Relaxed structures from a DFT study of vanadium on In's site in free-standing monolayer InSe

They can include metastable forms and reference structures, such as a clean host or a free molecule. Learned potentials proposed many of the starting structures, and made any amorphous part.

A slab (In71Se72V, charge +2), relaxed in r2SCAN+rVV10:
144
Lattice="24.0428 0 0 -12.0214 20.8217 0 0 0 21" pbc="T T F"
Se 4.052 2.34 7.778
Se 19.997 2.341 7.776
Se -2.001 5.825 7.819
Se 2.008 5.825 7.818
Se 12.025 16.148 7.776
Se -7.978 16.177 7.817
Se 7.982 16.175 7.815
Se -5.972 19.648 7.817
Se 5.978 19.647 7.817
Se 8.032 2.314 7.869
Se 12.025 2.314 7.868
Se 16.017 2.313 7.869
Se 6.019 5.799 7.87
Se 10.023 5.787 7.869
Se 14.026 5.787 7.869
Se 18.031 5.799 7.871
Se -4.004 9.265 7.872
Se 0.003 9.266 7.874
Se 4.011 9.265 7.872
Se 8.015 9.257 7.866
Se 12.025 9.254 7.869
Se 16.034 9.257 7.867
Se -6 12.722 7.872
Se -1.997 12.728 7.871
Se 2.003 12.728 7.871
Se 6.006 12.722 7.871
Se 10.012 12.715 7.868
Se 14.038 12.715 7.868
Se -3.994 16.191 7.873
Se 0.003 16.193 7.871
Se 3.999 16.19 7.872
Se -1.992 19.663 7.873
Se 1.999 19.663 7.871
Se 0.003 2.217 8.022
Se -10.101 19.717 8.022
Se 10.108 19.717 8.022
In 4.067 0.025 9.018
In 19.982 0.026 9.016
In 2.055 3.51 9.021
In 21.993 3.509 9.021
In 10.012 17.292 9.014
In 14.036 17.294 9.019
In 8.034 0 9.137
In 16.015 0 9.137
In 6.039 3.486 9.122
In 10.035 3.48 9.148
In 14.014 3.48 9.148
In 18.011 3.486 9.122
In 12.025 6.942 9.15
In -4.01 6.959 9.138
In 0.004 6.955 9.125
In 4.016 6.958 9.138
In 8.031 6.951 9.147
In 16.018 6.951 9.148
In 10.02 10.397 9.147
In 14.029 10.397 9.147
In -8.001 13.87 9.136
In 8.007 13.87 9.136
In 12.025 13.854 9.12
In -5.995 17.347 9.123
In 6 17.345 9.123
In 12.025 0.007 9.152
In -6.012 10.41 9.152
In -2.003 10.422 9.152
In 2.009 10.422 9.152
In 6.019 10.41 9.151
In -3.996 13.876 9.152
In 0.003 13.883 9.154
In 4.002 13.876 9.151
In -1.991 17.35 9.152
In 1.997 17.35 9.151
In 0.005 0.004 9.51
In 4.239 0.153 11.792
In 19.809 0.154 11.789
In 2.249 3.592 11.795
In 21.8 3.591 11.795
In 10.036 17.078 11.787
In 14.011 17.083 11.793
In 8.044 0 11.93
In 12.025 0.008 11.939
In 16.004 -0.001 11.931
In 6.077 3.509 11.918
In 10.04 3.482 11.935
In 14.009 3.482 11.935
In 17.973 3.508 11.918
In 0.004 6.94 11.913
In 12.025 6.942 11.938
In -4.015 6.967 11.931
In 4.021 6.966 11.931
In 8.036 6.956 11.934
In 16.013 6.955 11.934
In -6.012 10.41 11.939
In -2 10.42 11.938
In 2.006 10.42 11.937
In 6.019 10.41 11.939
In 10.019 10.391 11.934
In 14.03 10.391 11.934
In 12.025 13.81 11.916
In -7.996 13.861 11.93
In -3.997 13.881 11.937
In 0.003 13.883 11.941
In 4.003 13.881 11.937
In 8.002 13.861 11.93
In -1.995 17.349 11.937
In 2.001 17.349 11.937
In -6.009 17.354 11.911
In 6.015 17.353 11.91
V 0.008 0.007 12.273
Se 0.004 2.217 12.724
Se -10.101 19.719 12.716
Se 10.114 19.72 12.701
Se 4.041 2.333 13.223
Se 8.028 2.312 13.207
Se 12.025 2.314 13.224
Se 16.022 2.312 13.207
Se 20.009 2.331 13.224
Se -1.995 5.767 13.211
Se 2.002 5.767 13.212
Se 6.017 5.797 13.206
Se 10.022 5.786 13.219
Se 14.028 5.786 13.219
Se 18.032 5.796 13.206
Se 0.003 9.236 13.203
Se -4.002 9.258 13.22
Se 4.008 9.258 13.218
Se 8.017 9.257 13.224
Se 12.025 9.256 13.218
Se 16.033 9.257 13.224
Se -6.005 12.728 13.218
Se -2 12.727 13.222
Se 2.006 12.727 13.222
Se 6.011 12.728 13.218
Se 10.013 12.72 13.205
Se 14.036 12.719 13.206
Se -8.024 16.21 13.209
Se -4.022 16.207 13.202
Se 0.003 16.196 13.221
Se 4.028 16.207 13.202
Se 8.03 16.211 13.21
Se 12.023 16.163 13.221
Se -6.025 19.671 13.21
Se -2 19.664 13.218
Se 2.007 19.664 13.219
Se 6.033 19.671 13.209

A slab (In71Se72V, net moment 2 μB), relaxed in r2SCAN+rVV10:
144
Lattice="24.0428 0 0 -12.0214 20.8217 0 0 0 21" pbc="T T F"
Se 4.014 2.317 7.823
Se 8.016 2.313 7.842
Se 12.022 2.314 7.842
Se 16.028 2.313 7.843
Se 20.03 2.318 7.82
Se -2.001 5.786 7.825
Se 2.003 5.786 7.824
Se 6.012 5.785 7.841
Se 10.018 5.784 7.844
Se 14.026 5.784 7.844
Se 18.033 5.785 7.842
Se -4.007 9.253 7.844
Se 0.001 9.255 7.84
Se 4.009 9.253 7.844
Se 8.015 9.254 7.842
Se 12.022 9.255 7.844
Se 16.029 9.255 7.843
Se -6.012 12.725 7.844
Se -2.003 12.725 7.841
Se 2.004 12.725 7.841
Se 6.013 12.725 7.844
Se 10.018 12.725 7.843
Se 14.027 12.725 7.842
Se -8.011 16.196 7.826
Se -4.006 16.195 7.841
Se 0 16.195 7.841
Se 4.007 16.195 7.841
Se 8.012 16.196 7.824
Se 12.022 16.187 7.82
Se -6.008 19.662 7.823
Se -2.004 19.667 7.845
Se 2.005 19.667 7.844
Se 6.01 19.662 7.823
Se 0 2.235 7.898
Se -10.084 19.704 7.902
Se 10.088 19.705 7.905
In 12.023 0.001 9.119
In -1.992 3.462 9.081
In 1.992 3.463 9.081
In 6.007 3.468 9.111
In 10.018 3.469 9.118
In 14.026 3.47 9.118
In 18.038 3.468 9.111
In -4.001 6.935 9.113
In 0.002 6.936 9.106
In 4.002 6.935 9.113
In 8.014 6.941 9.118
In 12.022 6.941 9.119
In 16.03 6.941 9.118
In -6.01 10.411 9.119
In -2.003 10.411 9.116
In 2.004 10.411 9.116
In 6.012 10.411 9.118
In 10.018 10.412 9.118
In 14.027 10.412 9.118
In -8.015 13.89 9.114
In -4.007 13.882 9.116
In 0.001 13.882 9.116
In 4.008 13.882 9.116
In 8.017 13.89 9.114
In 12.023 13.887 9.111
In -10.019 17.364 9.081
In -6.014 17.356 9.107
In -2.003 17.351 9.117
In 2.004 17.352 9.116
In 6.015 17.354 9.107
In 10.019 17.363 9.081
In -8.023 20.815 9.081
In -4.015 20.819 9.114
In 4.016 20.819 9.114
In 8.025 20.817 9.08
In 0.003 0.003 9.429
In 4.014 0.028 11.863
In 8.003 -0.002 11.901
In 12.023 0.001 11.904
In 20.03 0.029 11.862
In 2.027 3.459 11.863
In 6.016 3.474 11.896
In 10.019 3.47 11.902
In 14.025 3.47 11.902
In 18.03 3.473 11.896
In 22.015 3.458 11.863
In -3.998 6.932 11.9
In 0.001 6.929 11.892
In 4 6.931 11.9
In 8.014 6.942 11.902
In 12.023 6.941 11.904
In 16.03 6.942 11.902
In -6.01 10.411 11.904
In -2.001 10.409 11.9
In 2.003 10.409 11.9
In 6.012 10.411 11.904
In 10.017 10.411 11.902
In 14.027 10.411 11.903
In -8.017 13.893 11.901
In -4.007 13.883 11.901
In 0.001 13.882 11.901
In 4.009 13.883 11.9
In 8.019 13.893 11.9
In 12.023 13.878 11.897
In 10.04 17.333 11.863
In 14.002 17.335 11.863
In -6.02 17.359 11.893
In -2.005 17.351 11.901
In 2.006 17.352 11.901
In 6.022 17.358 11.893
In 4.02 20.82 11.9
V 0.002 0.002 12.233
Se 0 2.261 13.124
Se -10.062 19.693 13.12
Se 10.064 19.692 13.117
Se 4.011 2.317 13.175
Se 8.014 2.313 13.175
Se 12.022 2.314 13.18
Se 16.031 2.312 13.174
Se 20.033 2.316 13.178
Se -1.994 5.759 13.17
Se 1.997 5.76 13.171
Se 6.01 5.784 13.176
Se 10.018 5.784 13.177
Se 14.027 5.784 13.178
Se 18.035 5.784 13.175
Se -4.004 9.248 13.174
Se 0.001 9.243 13.171
Se 4.005 9.248 13.174
Se 8.015 9.255 13.18
Se 12.022 9.256 13.178
Se 16.03 9.255 13.179
Se -6.014 12.73 13.175
Se -2.004 12.724 13.176
Se 2.005 12.724 13.176
Se 6.016 12.73 13.174
Se 10.018 12.727 13.174
Se 14.027 12.727 13.175
Se -8.031 16.215 13.17
Se -4.016 16.2 13.172
Se 0.001 16.196 13.177
Se 4.017 16.2 13.171
Se 8.031 16.214 13.173
Se 12.022 16.191 13.179
Se -6.034 19.671 13.174
Se -2.009 19.667 13.174
Se 2.012 19.666 13.174
Se 6.037 19.67 13.172

A slab (In71Se72V, charge +1, net moment 1 μB), relaxed in r2SCAN+rVV10:
144
Lattice="24.0428 0 0 -12.0214 20.8217 0 0 0 21" pbc="T T F"
Se 4.029 2.345 7.793
Se 20.014 2.327 7.796
Se -1.998 5.805 7.813
Se 2.005 5.798 7.837
Se 18.032 5.794 7.849
Se -7.983 16.177 7.794
Se -3.993 16.191 7.849
Se 8.008 16.195 7.84
Se 12.006 16.167 7.793
Se -5.977 19.654 7.798
Se 6.002 19.658 7.821
Se 8.022 2.318 7.857
Se 12.023 2.316 7.852
Se 16.022 2.315 7.851
Se 6.016 5.797 7.859
Se 10.02 5.789 7.858
Se 14.025 5.788 7.854
Se -4.002 9.258 7.854
Se 0.006 9.26 7.857
Se 4.012 9.258 7.865
Se 8.015 9.258 7.86
Se 12.022 9.257 7.858
Se 16.031 9.258 7.85
Se -6.002 12.72 7.851
Se -1.994 12.725 7.851
Se 2.009 12.727 7.858
Se 6.014 12.727 7.866
Se 10.012 12.721 7.859
Se 14.029 12.723 7.856
Se 0.008 16.194 7.853
Se 4.01 16.195 7.858
Se -1.991 19.666 7.852
Se 2.008 19.666 7.857
Se -0.001 2.22 7.966
Se -10.093 19.712 7.971
Se 10.104 19.72 7.964
In 4.049 0.017 9.015
In 14.035 17.31 9.013
In 8.027 -0.001 9.117
In 12.03 0.007 9.132
In 16.033 0.002 9.123
In 20.016 0.015 9.063
In 2.014 3.478 9.064
In 6.021 3.482 9.117
In 10.029 3.478 9.132
In 14.022 3.476 9.13
In 18.026 3.478 9.11
In 22.015 3.491 9.054
In -4.002 6.944 9.119
In -0.003 6.946 9.118
In 4.009 6.946 9.133
In 8.023 6.949 9.137
In 12.025 6.944 9.134
In 16.026 6.947 9.129
In -6.009 10.408 9.13
In -2 10.416 9.13
In 2.007 10.418 9.136
In 6.016 10.413 9.142
In 10.019 10.406 9.137
In 14.029 10.405 9.131
In -8.003 13.878 9.116
In -3.997 13.877 9.126
In 0.006 13.883 9.133
In 4.008 13.883 9.138
In 8.015 13.885 9.135
In 12.02 13.873 9.117
In -6.002 17.35 9.095
In 10.021 17.347 9.07
In -1.991 17.352 9.127
In 2.006 17.353 9.133
In 6.009 17.358 9.122
In 0 0.003 9.479
In 4.177 0.125 11.789
In 19.968 0.068 11.839
In 2.099 3.496 11.846
In 21.936 3.507 11.828
In 14.004 17.149 11.786
In 8.033 -0.001 11.908
In 12.031 0.007 11.918
In 16.035 0.003 11.912
In 6.042 3.499 11.909
In 10.032 3.478 11.917
In 14.021 3.477 11.915
In 18.01 3.487 11.899
In -4.002 6.941 11.909
In -0.004 6.933 11.904
In 4.006 6.943 11.922
In 12.025 6.944 11.921
In 16.025 6.948 11.914
In 8.025 6.952 11.923
In -6.009 10.407 11.916
In -1.999 10.413 11.916
In 2.004 10.415 11.921
In 6.015 10.414 11.928
In 10.018 10.404 11.922
In 14.03 10.403 11.916
In 12.015 13.849 11.908
In -8.001 13.873 11.907
In -3.999 13.881 11.91
In 0.005 13.883 11.919
In 4.008 13.886 11.922
In 8.017 13.891 11.923
In 10.046 17.279 11.852
In -6.013 17.356 11.883
In -1.995 17.351 11.912
In 2.008 17.353 11.918
In 6.019 17.364 11.909
V 24.031 0.008 12.268
Se -10.088 19.707 12.762
Se -0.026 2.235 13.024
Se 10.077 19.73 13.055
Se 4.024 2.323 13.203
Se 8.019 2.312 13.184
Se 12.025 2.316 13.199
Se 16.03 2.316 13.186
Se 20.023 2.325 13.189
Se -1.996 5.757 13.188
Se 1.991 5.752 13.19
Se 6.013 5.792 13.197
Se 10.021 5.786 13.199
Se 14.029 5.787 13.195
Se 18.036 5.788 13.183
Se -4.001 9.249 13.189
Se 0.001 9.239 13.187
Se 4.005 9.251 13.199
Se 8.016 9.258 13.207
Se 12.025 9.258 13.198
Se 16.033 9.257 13.198
Se -6.006 12.728 13.189
Se -2.001 12.726 13.194
Se 2.007 12.727 13.2
Se 6.017 12.736 13.2
Se 10.017 12.725 13.198
Se 14.033 12.729 13.183
Se -8.024 16.215 13.179
Se -4.021 16.207 13.173
Se 0.003 16.198 13.195
Se 4.024 16.206 13.191
Se 8.041 16.23 13.193
Se 12.025 16.183 13.201
Se -6.028 19.669 13.179
Se -2 19.666 13.191
Se 2.016 19.669 13.192
Se 6.041 19.678 13.191

A slab (In71Se72V, charge +1, net moment 3 μB), relaxed in r2SCAN+rVV10:
144
Lattice="24.0428 0 0 -12.0214 20.8217 0 0 0 21" pbc="T T F"
Se 4.031 2.328 7.794
Se 8.026 2.313 7.845
Se 12.023 2.313 7.843
Se 16.021 2.313 7.846
Se 20.013 2.329 7.793
Se -2.007 5.807 7.817
Se 2.01 5.805 7.818
Se 6.016 5.794 7.844
Se 10.022 5.786 7.843
Se 14.026 5.786 7.844
Se 18.031 5.794 7.846
Se -4.007 9.263 7.844
Se 0.002 9.258 7.846
Se 4.01 9.263 7.843
Se 8.015 9.256 7.842
Se 12.024 9.254 7.844
Se 16.032 9.256 7.843
Se -6.004 12.721 7.844
Se -2 12.727 7.842
Se 2.003 12.726 7.842
Se 6.006 12.72 7.843
Se 10.013 12.718 7.846
Se 14.033 12.718 7.846
Se -7.997 16.181 7.818
Se -4.003 16.195 7.846
Se 0.001 16.193 7.842
Se 4.005 16.194 7.846
Se 7.996 16.179 7.813
Se 12.024 16.167 7.793
Se -5.988 19.66 7.817
Se -1.994 19.664 7.843
Se 1.998 19.664 7.843
Se 5.989 19.657 7.814
Se 0.001 2.369 7.941
Se -9.97 19.639 7.942
Se 9.972 19.639 7.944
In 0.001 0.001 8.97
In 8.032 -0.002 9.116
In 12.023 0.005 9.125
In 4.103 0.05 9.113
In 19.938 0.05 9.109
In 2.095 3.527 9.115
In 6.031 3.482 9.108
In 10.029 3.477 9.122
In 14.017 3.477 9.122
In 18.014 3.483 9.11
In 21.95 3.529 9.111
In 0.002 6.947 9.112
In 8.025 6.947 9.121
In 12.024 6.942 9.123
In 16.021 6.947 9.122
In -4.011 6.957 9.119
In 4.015 6.957 9.116
In -6.012 10.41 9.125
In -2.003 10.418 9.121
In 2.006 10.417 9.121
In 6.015 10.41 9.124
In 10.019 10.401 9.122
In 14.027 10.401 9.122
In -8.002 13.869 9.118
In -4.001 13.879 9.121
In 0.002 13.882 9.122
In 4.004 13.878 9.121
In 8.005 13.869 9.117
In 12.024 13.859 9.111
In 10.013 17.242 9.108
In 14.03 17.245 9.112
In 6.007 17.349 9.11
In -6.005 17.35 9.111
In -1.997 17.351 9.121
In 1.999 17.35 9.121
In 3.992 20.819 9.117
In 8.02 -0.001 11.905
In 12.025 0.004 11.911
In 16.03 -0.002 11.907
In 4.071 0.057 11.884
In 19.979 0.056 11.88
In 2.08 3.496 11.886
In 6.031 3.483 11.898
In 10.028 3.475 11.907
In 14.019 3.475 11.908
In 18.017 3.482 11.901
In 21.968 3.495 11.882
In -4.003 6.945 11.908
In 0.002 6.939 11.898
In 4.01 6.946 11.905
In 8.024 6.948 11.907
In 12.024 6.942 11.909
In 16.024 6.947 11.908
In -6.011 10.411 11.911
In -2.001 10.415 11.906
In 2.006 10.415 11.906
In 6.016 10.411 11.91
In 10.019 10.404 11.908
In 14.028 10.403 11.908
In -8.009 13.883 11.908
In -4.002 13.881 11.906
In 0.002 13.882 11.908
In 4.006 13.88 11.906
In 8.013 13.883 11.907
In 12.024 13.863 11.902
In 10.037 17.273 11.878
In 14.009 17.278 11.883
In -6.012 17.354 11.898
In -1.999 17.352 11.906
In 2.002 17.351 11.906
In 6.016 17.354 11.897
V 0.01 0.007 12.028
Se 0.003 2.226 12.991
Se -10.09 19.714 12.989
Se 10.103 19.713 12.974
Se 4.029 2.327 13.207
Se 8.018 2.314 13.176
Se 12.024 2.315 13.189
Se 16.029 2.313 13.176
Se 20.022 2.324 13.206
Se -1.993 5.772 13.188
Se 1.999 5.775 13.187
Se 6.013 5.788 13.176
Se 10.02 5.785 13.186
Se 14.028 5.785 13.186
Se 18.035 5.788 13.177
Se 0.002 9.246 13.175
Se -4.002 9.253 13.184
Se 4.007 9.253 13.183
Se 8.016 9.256 13.189
Se 12.024 9.256 13.186
Se 16.031 9.256 13.189
Se -6.009 12.73 13.184
Se -2.001 12.726 13.185
Se 2.005 12.725 13.185
Se 6.014 12.73 13.183
Se 10.018 12.725 13.176
Se 14.03 12.725 13.178
Se -8.02 16.21 13.188
Se -4.014 16.201 13.175
Se 0.002 16.196 13.185
Se 4.018 16.201 13.174
Se 8.023 16.21 13.188
Se 12.022 16.177 13.206
Se -6.02 19.665 13.188
Se -2.004 19.666 13.184
Se 2.01 19.665 13.184
Se 6.029 19.664 13.187

A slab (In71Se72V, charge +2, net moment 2 μB), relaxed in HSE06:
144
Lattice="24.2335 0 0 -12.1167 20.9868 0 0 0 21" pbc="T T F"
Se 16.139 2.334 7.85
Se 4.063 2.378 7.797
Se 20.162 2.351 7.825
Se -0.001 2.5 7.792
Se 18.165 5.843 7.85
Se -6.047 12.813 7.846
Se -8.047 16.289 7.807
Se -4.027 16.316 7.848
Se 12.089 16.279 7.797
Se -9.936 19.728 7.786
Se 9.951 19.738 7.791
Se -6.013 19.811 7.807
Se -2.003 19.817 7.846
Se 8.089 2.336 7.85
Se 12.115 2.332 7.85
Se -2.026 5.842 7.861
Se 2.022 5.838 7.876
Se 6.064 5.849 7.852
Se 10.096 5.834 7.852
Se 14.13 5.833 7.852
Se -4.037 9.331 7.855
Se 0.001 9.326 7.863
Se 4.037 9.334 7.863
Se 8.072 9.331 7.858
Se 12.112 9.326 7.852
Se 16.155 9.329 7.85
Se -2.013 12.822 7.856
Se 2.021 12.824 7.864
Se 6.052 12.824 7.863
Se 10.083 12.811 7.852
Se 14.138 12.814 7.85
Se 0.006 16.319 7.856
Se 4.041 16.323 7.863
Se 8.072 16.317 7.876
Se 2.018 19.817 7.855
Se 6.045 19.821 7.861
In -12.107 20.982 8.053
In 4.167 0.074 9.037
In 14.136 17.341 9.037
In 8.117 0.004 9.099
In 12.122 0.006 9.112
In 16.125 0.01 9.115
In 20.104 0.065 9.113
In 2.108 3.535 9.121
In 6.103 3.533 9.099
In 10.113 3.51 9.11
In 14.119 3.509 9.111
In 18.122 3.529 9.106
In 22.112 3.544 9.114
In -0.005 7.015 9.126
In 4.059 7.02 9.122
In 8.092 7.007 9.115
In 12.114 6.997 9.113
In 16.138 7.005 9.111
In 20.17 7.017 9.115
In -2.02 10.497 9.118
In 2.018 10.499 9.123
In 6.058 10.493 9.123
In 10.095 10.476 9.115
In 14.133 10.474 9.11
In 18.173 10.486 9.112
In 12.108 13.934 9.099
In -4.031 13.981 9.108
In 0.002 13.99 9.118
In 4.033 13.989 9.123
In 8.067 13.961 9.122
In 16.172 13.955 9.099
In 10.109 17.395 9.12
In -6.039 17.478 9.083
In -2.007 17.487 9.108
In 2.016 17.487 9.118
In 6.039 17.484 9.126
In 4.215 0.119 11.824
In 14.12 17.277 11.824
In 8.112 0.005 11.904
In 12.119 0.006 11.914
In 16.13 0.012 11.916
In 20.122 0.062 11.907
In 2.076 3.514 11.921
In 6.101 3.537 11.907
In 10.111 3.509 11.911
In 14.118 3.509 11.913
In 18.122 3.529 11.91
In 22.124 3.529 11.908
In -0.008 7.009 11.922
In 4.052 7.011 11.923
In 8.091 7.006 11.917
In 12.114 6.997 11.915
In 16.137 7.006 11.913
In 20.171 7.012 11.917
In -2.022 10.498 11.919
In 2.016 10.498 11.924
In 6.058 10.494 11.925
In 10.094 10.477 11.917
In 14.133 10.476 11.911
In 18.171 10.488 11.914
In 12.104 13.935 11.907
In -4.035 13.986 11.908
In -0.001 13.992 11.919
In 4.033 13.991 11.924
In 8.071 13.972 11.923
In 16.168 13.959 11.904
In 10.112 17.433 11.92
In -6.051 17.485 11.882
In -2.013 17.488 11.908
In 2.015 17.489 11.919
In 6.043 17.49 11.922
Se -10.126 19.838 12.776
V 24.218 0.013 12.937
Se 4.063 2.343 13.183
Se 8.081 2.332 13.159
Se 12.113 2.333 13.174
Se 16.14 2.338 13.173
Se -0.035 2.391 13.214
Se 20.157 2.353 13.187
Se -2.03 5.825 13.17
Se 2.015 5.817 13.169
Se 6.064 5.839 13.178
Se 10.097 5.831 13.175
Se 14.13 5.833 13.173
Se 18.162 5.84 13.173
Se -4.041 9.329 13.176
Se -0.004 9.324 13.18
Se 4.034 9.328 13.182
Se 8.075 9.329 13.18
Se 12.115 9.327 13.175
Se 16.153 9.331 13.174
Se -6.056 12.824 13.17
Se -2.023 12.828 13.173
Se 2.017 12.827 13.179
Se 6.056 12.829 13.182
Se 10.092 12.816 13.178
Se 14.138 12.823 13.16
Se -8.08 16.324 13.152
Se -4.053 16.331 13.152
Se -0.004 16.325 13.173
Se 4.04 16.328 13.18
Se 8.087 16.333 13.169
Se 12.118 16.297 13.184
Se -6.06 19.822 13.152
Se -2.017 19.819 13.17
Se 2.017 19.822 13.176
Se 6.057 19.833 13.17
Se 10.033 19.824 13.21

A slab (In71Se72V, charge +1, net moment 3 μB), relaxed in HSE06:
144
Lattice="24.2335 0 0 -12.1167 20.9868 0 0 0 21" pbc="T T F"
Se 4.067 2.348 7.811
Se 20.168 2.348 7.81
Se -2.025 5.853 7.836
Se 2.026 5.852 7.835
Se -8.06 16.307 7.836
Se 8.061 16.307 7.834
Se 12.118 16.292 7.81
Se -6.035 19.815 7.835
Se 6.036 19.814 7.835
Se 8.09 2.331 7.858
Se 12.117 2.331 7.857
Se 16.145 2.331 7.858
Se 0.001 2.404 7.946
Se 6.064 5.84 7.858
Se 10.1 5.831 7.857
Se 14.135 5.831 7.857
Se 18.171 5.84 7.858
Se -4.04 9.335 7.858
Se 0.001 9.331 7.861
Se 4.041 9.335 7.858
Se 8.077 9.328 7.857
Se 12.117 9.326 7.857
Se 16.157 9.328 7.857
Se -6.052 12.821 7.858
Se -2.017 12.826 7.859
Se 2.018 12.826 7.859
Se 6.053 12.82 7.858
Se 10.091 12.816 7.858
Se 14.144 12.816 7.858
Se -4.036 16.322 7.861
Se 0.001 16.321 7.859
Se 4.037 16.322 7.861
Se -10.033 19.785 7.947
Se -2.012 19.819 7.858
Se 2.013 19.819 7.858
Se 10.036 19.785 7.946
In 0.001 0 8.849
In 8.098 0 9.112
In 12.117 0.004 9.118
In 16.138 0 9.112
In 4.142 0.056 9.11
In 20.094 0.055 9.109
In 6.084 3.513 9.103
In 10.108 3.504 9.115
In 14.127 3.504 9.115
In 18.151 3.512 9.103
In 2.118 3.558 9.11
In 22.117 3.558 9.109
In -4.048 7.013 9.112
In 0.001 7.003 9.108
In 4.049 7.012 9.112
In 8.088 7.002 9.114
In 12.117 6.996 9.115
In 16.146 7.002 9.115
In -2.02 10.499 9.116
In 2.021 10.499 9.116
In 6.062 10.492 9.118
In 10.098 10.482 9.115
In 14.137 10.482 9.115
In 18.172 10.492 9.118
In -8.067 13.975 9.112
In -4.034 13.988 9.116
In 0.001 13.991 9.117
In 4.035 13.988 9.116
In 8.068 13.976 9.111
In 12.117 13.963 9.103
In 10.095 17.373 9.108
In 14.14 17.373 9.11
In -6.051 17.485 9.108
In -2.014 17.488 9.116
In 2.015 17.488 9.116
In 6.053 17.485 9.107
In 8.083 -0.001 11.915
In 12.117 0.003 11.918
In 16.15 -0.001 11.915
In 4.098 0.052 11.894
In 20.136 0.052 11.893
In 2.093 3.523 11.895
In 6.079 3.51 11.908
In 10.106 3.502 11.914
In 14.127 3.502 11.914
In 18.154 3.51 11.908
In 22.14 3.523 11.894
In -4.041 7.001 11.915
In 0 6.995 11.908
In 4.041 7.001 11.915
In 8.086 7.001 11.914
In 12.117 6.996 11.916
In 16.147 7.001 11.914
In -2.02 10.497 11.915
In 2.02 10.497 11.915
In 6.061 10.492 11.918
In 10.097 10.484 11.914
In 14.137 10.484 11.914
In 18.172 10.492 11.918
In -8.075 13.988 11.915
In -4.037 13.99 11.915
In 0 13.991 11.917
In 4.037 13.99 11.915
In 8.074 13.988 11.914
In 12.116 13.967 11.907
In 10.112 17.412 11.893
In 14.121 17.413 11.894
In -6.06 17.49 11.908
In -2.017 17.488 11.915
In 2.017 17.488 11.915
In 6.059 17.49 11.907
V 0 0 12.032
Se -0.001 2.25 12.969
Se -10.169 19.863 12.969
Se 10.169 19.862 12.967
Se 4.058 2.343 13.19
Se 8.081 2.332 13.164
Se 12.117 2.332 13.174
Se 16.152 2.332 13.164
Se 20.175 2.343 13.189
Se -2.014 5.82 13.172
Se 2.014 5.821 13.172
Se 6.06 5.833 13.164
Se 10.098 5.83 13.171
Se 14.136 5.83 13.171
Se 18.173 5.833 13.164
Se -4.037 9.326 13.17
Se 0 9.32 13.164
Se 4.037 9.326 13.17
Se 8.078 9.328 13.174
Se 12.117 9.327 13.171
Se 16.155 9.328 13.174
Se -6.059 12.828 13.17
Se -2.02 12.826 13.172
Se 2.019 12.826 13.172
Se 6.059 12.828 13.17
Se 10.095 12.823 13.164
Se 14.138 12.823 13.163
Se -8.084 16.333 13.172
Se -4.046 16.327 13.163
Se 0 16.323 13.172
Se 4.046 16.328 13.163
Se 8.083 16.333 13.172
Se 12.116 16.301 13.189
Se -6.069 19.821 13.173
Se -2.022 19.82 13.17
Se 2.022 19.82 13.17
Se 6.07 19.821 13.172
